Calculated properties

Task: estimate the DFT (r2SCAN) result for Li2TaNbSe4 [P-6m2].
Answer: ab-plane hole mass 0.66 m₀ and m*h,∥c 0.79 m₀